Calculated properties

Q: What does a mean-field microkinetic model on r2SCAN+rVV10//rev-vdW-DF2 (worse than guessing on published processes) give for thermal ALD of NiAl on Al/Ni-terminated NiAl(110) from Ni(iPr-amd)2, then Al(N(CH3)2)3, then H2 (doses: 10 Pa for 2 s then 100 Pa for 10 s then 100 Pa for 10 s, with 5 s purges, iPr-amd: N,N'-diisopropylacetamidinate) (remark: this model missed its lab check; the precursor already loosens a ligand as it lands; the model has no sink for the precursor's carbon, so any that stays limits growth; self-limited growth, off the film's composition, with solid AlN favoured)?
A: The net GPC (Al, 200 °C) is 0.00 atoms/nm², the net GPC (Ni, 200 °C) is 0.17 atoms/nm², the net GPC (Al, 300 °C) is 0.00 atoms/nm² and the net GPC (Ni, 300 °C) is 3.2 atoms/nm².

Task: estimate the r2SCAN+rVV10//rev-vdW-DF2 result for solid Cr(C9H12O3)(CO)3 (C9H12O3 has SMILES COc1cc(OC)cc(OC)c1) (R3c molecular crystal with 2 formula units in the primitive unit cell) (remark: the same calculation in rev-vdW-DF2 missed its lab check on differences between like compounds; melting and decomposition are ignored).
Answer: decadic logarithm of the saturation pressure p_sat in Pa at 25 °C -7.4, decadic logarithm of the saturation pressure p_sat in Pa at 125 °C -1.3, decadic logarithm of the saturation pressure p_sat in Pa at 175 °C 0.7, decadic logarithm of the saturation pressure p_sat in Pa at 225 °C 2.3 and temperature giving 1 Torr saturation vapor pressure over the solid 493 K